Calculated properties

LAK + Boltzmann transport with a constant relaxation time gives ScRu6P4 (P-6m2) (r2SCAN-relaxed structure) (remark: the same calculation in r2SCAN missed its lab check on Hall coefficients for a constant mean free path; a component's sign depends on the scattering that is assumed; so anisotropic that a polycrystal's value can lie far from the mean) a weak-field ordinary Hall coefficient at 295 K with the magnetic field along the a axis of -1.24 ×10⁻¹⁰ m³/C, a low-field ordinary RH (295 K, H ∥ c) of 4.76 ×10⁻¹⁰ m³/C and a direction-averaged initial slope dρ_H/dB of the ordinary Hall resistivity at 295 K (negative if electron-like) of 0.762 ×10⁻¹⁰ m³/C.
PBEsol + Boltzmann transport with a constant mean free path predicts that ScRhSi2 (Pnma) (at the r2SCAN equilibrium geometry, lattice constants ordered b < a < c) (remark: the same calculation in r2SCAN missed its lab check; may not be converged; so anisotropic that a polycrystal's value can lie far from the mean) has a weak-field ordinary Hall coefficient at 295 K with the magnetic field along the a axis of -8.51 ×10⁻¹⁰ m³/C, an initial slope dρ_H/dB of the ordinary Hall resistivity for B ∥ b at 295 K (negative if electron-like) of 0.976 ×10⁻¹⁰ m³/C, a low-field ordinary RH (295 K, H ∥ c) of 10.6 ×10⁻¹⁰ m³/C and a direction-averaged initial slope dρ_H/dB of the ordinary Hall resistivity at 295 K (negative if electron-like) of 1.02 ×10⁻¹⁰ m³/C.
r²SCAN + SOC + Boltzmann transport with a constant mean free path gives Li2AgGe (R-3m) (r2SCAN structure) (remark: the same calculation in r2SCAN missed its lab check; so anisotropic that a polycrystal's value can lie far from the mean) a weak-field ordinary Hall coefficient at 295 K with the magnetic field along the a axis of 4.40 ×10⁻¹⁰ m³/C, a low-field ordinary RH (295 K, H ∥ c) of 4.04 ×10⁻¹⁰ m³/C and a direction-averaged initial slope dρ_H/dB of the ordinary Hall resistivity at 295 K (negative if electron-like) of 4.28 ×10⁻¹⁰ m³/C.
HSE06 + Boltzmann transport with a constant mean free path predicts that cubic CuIr2S4 (r2SCAN-relaxed structure) (remark: the same calculation in r2SCAN missed its lab check; the mean Hall coefficient's sign depends on the scattering that is assumed) has an ordinary RH (295 K, B → 0) of 1.26 ×10⁻¹⁰ m³/C.
PBEsol + Boltzmann transport with a constant relaxation time predicts that SrPdSi (P213) (r2SCAN-relaxed structure) (remark: the same calculation in r2SCAN missed its lab check on Hall coefficients for a constant mean free path) has an ordinary RH (295 K, B → 0) of 12.5 ×10⁻¹⁰ m³/C.
PBEsol + Boltzmann transport with a constant relaxation time gives YNi2B2 (C2/c) (r2SCAN-optimized geometry with lattice parameters b < c < a) (remark: the same calculation in r2SCAN missed its lab check on Hall coefficients for a constant mean free path; so anisotropic that a polycrystal's value can lie far from the mean) a direction-averaged initial slope dρ_H/dB of the ordinary Hall resistivity at 295 K (negative if electron-like) of 1.01 ×10⁻¹⁰ m³/C.
HSE06 + Boltzmann transport with a constant relaxation time predicts that TiPdGe (Pnma) (at the r2SCAN equilibrium geometry, lattice constants ordered b < a < c) (remark: the same calculation in r2SCAN missed its lab check on Hall coefficients for a constant mean free path; its Fermi surface is small, so slight doping could change this greatly; this method found a gap on its coarse mesh, which may be false) has a weak-field ordinary Hall coefficient at 295 K with the magnetic field along the a axis of 125 ×10⁻¹⁰ m³/C, an initial slope dρ_H/dB of the ordinary Hall resistivity for B ∥ b at 295 K (negative if electron-like) of 89.8 ×10⁻¹⁰ m³/C, a low-field ordinary RH (295 K, H ∥ c) of 74.8 ×10⁻¹⁰ m³/C and a direction-averaged initial slope dρ_H/dB of the ordinary Hall resistivity at 295 K (negative if electron-like) of 96.6 ×10⁻¹⁰ m³/C.
r²SCAN + SOC + Boltzmann transport with a constant mean free path predicts that MoPt (Pmma) (at the r2SCAN equilibrium geometry, lattice constants ordered b < a < c) (remark: the same calculation in r2SCAN missed its lab check; so anisotropic that a polycrystal's value can lie far from the mean) has a weak-field ordinary Hall coefficient at 295 K with the magnetic field along the a axis of 1.73 ×10⁻¹⁰ m³/C, an initial slope dρ_H/dB of the ordinary Hall resistivity for B ∥ b at 295 K (negative if electron-like) of 2.10 ×10⁻¹⁰ m³/C, a low-field ordinary RH (295 K, H ∥ c) of 0.588 ×10⁻¹⁰ m³/C and a direction-averaged initial slope dρ_H/dB of the ordinary Hall resistivity at 295 K (negative if electron-like) of 1.47 ×10⁻¹⁰ m³/C.